Simulation summary

When a (10$\bar{1}$0)-oriented surface of wurtzite CdS (7.3 Å film) is calculated with PBE, the CBM depth below vacuum is 4.37 eV. When CdS (P63mc) is measured, the electron affinity is 432 kJ/mol (300 K).